Computed values

Within r2SCAN+rVV10, In2Ge2O7 (110) with a Pt (110) overlayer is found to have a minimum atom–atom distance between film and substrate of 2.10 angstrom and an interfacial dipole of -0.159 eV.

Within r2SCAN+rVV10, Rb2PtCl6 (100) with a ZrN (100) overlayer is found to have a minimum atom–atom distance between film and substrate of 2.79 angstrom and an interfacial dipole of -2.10 eV.